Calculated properties

formula & space group & case & experiment & method & result \\
\hline
Ge$_3$Sc$_2$Se$_3$Te$_3$ & R3m, no. 160 & 2 GPa & - & r2SCAN+rVV10 & density of states N(E) averaged over approximately E$_F$ ± 0.4 eV 0.211 states/eV per atom \\
Mo$_{10}$W & C2/m, no. 12 & - & - & DFT-HSE06 & E$_f$ 0.0 eV atom⁻¹ \\
Re$_3$Ge & I4/mmm, no. 139 & - & - & DFT-r2SCAN & E$_f$ 0.4 eV atom⁻¹ \\
hexagonal Mn3Ge & P63/mmc & - & Mn3Ge (D0_22, I4/mmm): saturation moment per atom 0.23 μB (298 K, composition Mn3.4Ge) & DFT-r2SCAN & net magnetization 2.6 μB/atom \\